We ran GFN1-xTB (tight binding) on Ti₇C₂N₅ in C2/m (ordered, space group C2/m, 43% unlike pairs) and found that its total energy with respect to the C2/m configuration with 52% unlike-atom pairs is 1.366 meV/atom.